r2SCAN meta-GGA run on Ag5MgSn (C2/c) finished: calculated electronic band gap Eg with SOC included = 0.00 eV
r2SCAN meta-GGA run on PdSb (P2_1/m) finished: calculated electronic band gap Eg with SOC included = 0.00 eV; vs observed: PdSb (B8_1, P63/mmc): band gap 0 eV (a metal, no gap)
r2SCAN meta-GGA run on C15 Ru2Th finished: calculated electronic band gap Eg with SOC included = 0.00 eV; vs observed: band gap 0 eV (a metal, no gap)
r2SCAN meta-GGA run on BiO7P2 (P2_1/c) finished: calculated electronic band gap Eg with SOC included = 0.00 eV
r2SCAN meta-GGA run on GaPt9Sc2 (P4/mmm) finished: calculated electronic band gap Eg with SOC included = 0.00 eV
r2SCAN meta-GGA run on Ni4PtV5 (P4/mmm) finished: calculated electronic band gap Eg with SOC included = 0.00 eV
r2SCAN meta-GGA run on BiHfGe2O8 (I-4m2) finished: calculated electronic band gap Eg with SOC included = 0.00 eV
r2SCAN meta-GGA run on CrMo5W2 (P2/m) finished: calculated electronic band gap Eg with SOC included = 0.00 eV
r2SCAN meta-GGA run on HgTl (Pm-3m) finished: calculated electronic band gap Eg with SOC included = 0.00 eV
r2SCAN meta-GGA run on Cs2KCmF6 (P-1) finished: calculated electronic band gap Eg with SOC included = 3.66 eV
r2SCAN meta-GGA run on Sr2Mg5Au3 (Cmc21) finished: calculated electronic band gap Eg with SOC included = 0.00 eV
r2SCAN meta-GGA run on Y2Ir2Ga3 (C2/m) finished: calculated electronic band gap Eg with SOC included = 0.00 eV
r2SCAN meta-GGA run on AlPd6Sn2 (P-62m) finished: calculated electronic band gap Eg with SOC included = 0.00 eV
r2SCAN meta-GGA run on InIr4Sn6 (I-42m) finished: calculated electronic band gap Eg with SOC included = 0.00 eV
r2SCAN meta-GGA run on Sr2IrGa7 (P-4m2) finished: calculated electronic band gap Eg with SOC included = 0.00 eV
r²SCAN+rVV10 run on BiInMg2 (P4/mmm) finished: calculated electronic band gap Eg with SOC included = 0.00 eV
r2SCAN meta-GGA run on Mo7Ta (Cmmm) finished: calculated electronic band gap Eg with SOC included = 0.00 eV
r2SCAN meta-GGA run on Au2BPd3 (Immm) finished: calculated electronic band gap Eg with SOC included = 0.00 eV
HSE06 hybrid DFT run on Cu4Sb2Sr (P4_2/mnm) finished: calculated electronic band gap Eg with SOC included = 0.00 eV
r²SCAN+rVV10 run on BaPdZrTe3 (P21/m) finished: calculated electronic band gap Eg with SOC included = 0.00 eV
r2SCAN meta-GGA run on Al3CoLa3Sn2 (P-62m) finished: calculated electronic band gap Eg with SOC included = 0.00 eV
r2SCAN meta-GGA run on Hf3Mn4Si4 (Immm) finished: calculated electronic band gap Eg with SOC included = 0.00 eV
HSE06 hybrid DFT run on AsBiSb2Sc4 (P2/m) finished: calculated electronic band gap Eg with SOC included = 0.00 eV
r²SCAN+rVV10 run on Sr3Ag2Bi3 (Cmcm) finished: calculated electronic band gap Eg with SOC included = 0.00 eV